| Crystal | Space group | Theory | Remark | Result |
|---|---|---|---|---|
| Y5Si3(10-10)/TiAlN2(001) [rock salt (100)] | - | r²SCAN+rVV10 | - | work of separation 1.77 J/m²; shortest distance across 2.50 Å; contact potential 2.70 eV |
| P63/mmc Ho(10-11) on P213 RuGe(100) | - | r²SCAN+rVV10 | - | shortest distance across 2.57 Å; interface dipole -1.41 eV |
| BaC6 | P63/mmc | r2SCAN | - | volume 12.2 Å³ per atom |
| C2/m TaSb2(001) on Pm-3m BaSnO3(110) | - | r²SCAN+rVV10 | this method failed a lab check: work of separation | work of separation 3.14 J/m² |
| Fm-3m Ca(100) on Pm-3n Nb3Ge(100) | - | r²SCAN+rVV10 | - | work of separation 2.02 J/m²; shortest distance across 2.99 Å; contact potential -1.22 eV |
| Zr(0001)/hexagonal BN(0001) | - | r²SCAN+rVV10 | this method failed a lab check: work of separation | work of separation 0.720 J/m² |
| film of In(101) on HfS2(0001) | - | r²SCAN+rVV10 with HSE06 band edges | this method failed a lab check: a barrier's change between two metals on one substrate | electron barrier 0.249 eV; hole barrier 1.60 eV |
| IrYZn | P-62m | r2SCAN | - | net moment 0.00 μB per atom |
| SnO2(100) on top of Cu3NbSe4(110) | - | r²SCAN+rVV10 with HSE06 band edges | - | valence offset (film less substrate) -2.63 eV; conduction offset (film less substrate) -1.93 eV |
| Fm-3m SrF2(111) on Pnma Ca2GeO4(101) | - | r²SCAN+rVV10 with HSE06 band edges | - | valence offset (film less substrate) -2.68 eV; conduction offset (film less substrate) 0.942 eV |
| Fm-3m RbF(100) on I4/mmm K2MgH4(001) | - | r²SCAN+rVV10 with HSE06 band edges | - | valence offset (film less substrate) -3.72 eV; conduction offset (film less substrate) -0.582 eV |
| film of MnIr(112) on BaO(100) | - | r²SCAN+rVV10 with HSE06 band edges | this method failed a lab check: a barrier's change between two metals on one substrate | electron barrier 0.427 eV; hole barrier 2.80 eV |